DFT (PBEsol) predicts that Ca₂Au₂Ag₃ [C2/m, #12] has a density of states within about 0.2 eV of the Fermi level of 0.303 states/eV per atom.
DFT-LDA predicts that Ta₄Mo₂C₃ [P3m1, #156] (remark: doubtful: the average over energy may be far from the value at the Fermi level itself, and can even change the other way) has a density of states within about 0.2 eV of the Fermi level of 0.357 states/eV per atom.
PBEsol+SOC predicts that Ta₂In₃ [P4/m, #83] has a density of states within about 0.2 eV of the Fermi level of 0.590 states/eV per atom.
DFT (PBEsol) gives Zn2GaIn [Pmma] a density of states within about 0.2 eV of the Fermi level of 0.341 states/eV per atom.
LAK gives SnSTe [P2/m, #10] a density of states within about 0.2 eV of the Fermi level of 0.120 states/eV per atom.
DFT (PBEsol) predicts that V₅CoGe₂ [P-4m2, #115] has a density of states within about 0.2 eV of the Fermi level of 0.795 states/eV per atom.
r2SCAN meta-GGA gives Lu₂Ni₃MnGe₄ [P-4m2, #115] a density of states within about 0.2 eV of the Fermi level of 0.439 states/eV per atom, a spin polarisation near the Fermi level of 7.32 % and a largest spin moment on one atom of 3.499 μB.
DFT-LDA gives MnPdSeS₃ [Cm, #8] (at the lattice parameters of MnNiSeS₃) a density of states within about 0.2 eV of the Fermi level of 0.445 states/eV per atom, a spin polarisation near the Fermi level of -27.41 % and a largest spin moment on one atom of 2.453 μB.
SCAN+rVV10 gives Sc2PdSb3 [P-4m2] (+1.5% biaxial strain in the (001) plane) a density of states within about 0.2 eV of the Fermi level of 0.655 states/eV per atom and a mean in-plane stress, positive in tension of 1.924 GPa.
DFT (PBEsol) gives KSmS₂ [R-3m, #166] a density of states within about 0.2 eV of the Fermi level of 2.165 states/eV per atom, a mean Fermi velocity of 0.509 10⁵ m/s, a spin polarisation near the Fermi level of 100 % and a largest spin moment on one atom of 5.153 μB.
N12 gives Fe₅PtZnNi₃ [P4mm, #99] a density of states within about 0.2 eV of the Fermi level of 0.679 states/eV per atom, a spin polarisation near the Fermi level of -43.63 % and a largest spin moment on one atom of 2.608 μB.
r2SCAN meta-GGA predicts that Fe₇Co₃ [P3m1, #156] has a density of states within about 0.2 eV of the Fermi level of 0.985 states/eV per atom, a spin polarisation near the Fermi level of -73.85 % and a largest spin moment on one atom of 2.749 μB.
DFT-LDA gives Ru₇RhNi₂ [P3m1, #156] a density of states within about 0.2 eV of the Fermi level of 1.002 states/eV per atom.
HISS+SOC predicts that NbRu₃ [P6₃/mmc, #194] has a density of states within about 0.2 eV of the Fermi level of 0.807 states/eV per atom.
vdW-DF-cx gives FePtPd3Ni3 [Pmm2] a density of states within about 0.2 eV of the Fermi level of 1.270 states/eV per atom, a spin polarisation near the Fermi level of -49.16 % and a largest spin moment on one atom of 3.050 μB.
WC predicts that Pd₃Hg₄ [Immm, #71] has a density of states within about 0.2 eV of the Fermi level of 0.298 states/eV per atom.
MS-B86bl predicts that SrMoPO2 [P4/mmm] (at 16 GPa) has a density of states within about 0.2 eV of the Fermi level of 0.285 states/eV per atom.
DFT-LDA predicts that Mg₄PdAg₂ [R-3m, #166] has a density of states within about 0.2 eV of the Fermi level of 0.357 states/eV per atom.
rev-vdW-DF2 gives Ni₂Se₃ [R-3m, #166] a density of states within about 0.2 eV of the Fermi level of 0.481 states/eV per atom.
r2SCAN meta-GGA predicts that CsCl-type PdIn (biaxially strained by -3% in the (111) plane) has a density of states within about 0.2 eV of the Fermi level of 0.310 states/eV per atom, a mean Fermi velocity of 11.33 10⁵ m/s, an energy relative to the unstrained cell of 21.89 meV/atom and a mean in-plane stress, positive in tension of -6.622 GPa.
DFT-LDA gives CoNi₃ [I4/mmm, #139] a density of states within about 0.2 eV of the Fermi level of 1.230 states/eV per atom, a mean Fermi velocity of 2.629 10⁵ m/s, a spin polarisation near the Fermi level of -72.76 %, a largest spin moment on one atom of 1.645 μB, a magnetocrystalline anisotropy (positive for an easy axis) of 0.028 meV/atom and a magnetocrystalline anisotropy per volume (positive for an easy axis) of 0.444 MJ/m³. When CoNi3 (Fm-3m) is measured, the ordered moment is 1.9 μB (for Co, neutron diffraction).
DFT (PBEsol) predicts that FeCuGa₂ [P4/mmm, #123] (-1.2% axial strain in the [001] direction) has a density of states within about 0.2 eV of the Fermi level of 0.555 states/eV per atom, a mean Fermi velocity of 4.181 10⁵ m/s, a spin polarisation near the Fermi level of -33.63 %, a largest spin moment on one atom of 1.507 μB, a magnetocrystalline anisotropy (positive for an easy axis) of 0.054 meV/atom and a magnetocrystalline anisotropy per volume (positive for an easy axis) of 0.694 MJ/m³.
DFT (PBEsol) predicts that LiZnGe [P63/mmc] has a density of states within about 0.2 eV of the Fermi level of 0.219 states/eV per atom, a shear modulus (Hill average) of 29.71 GPa, a Young's modulus (Hill average) of 76.18 GPa, an elastic constant C11 of 153.6 GPa, an elastic constant C12 of 43.13 GPa and an elastic constant C13 of 18.75 GPa.
DFT (PBEsol) predicts that ScTiHfN [P-3m1, #164] has a density of states within about 0.2 eV of the Fermi level of 0.717 states/eV per atom, a shear modulus (Hill average) of 60.38 GPa, a Young's modulus (Hill average) of 156.3 GPa, an elastic constant C11 of 249.9 GPa, an elastic constant C12 of 99.80 GPa and an elastic constant C13 of 55.16 GPa.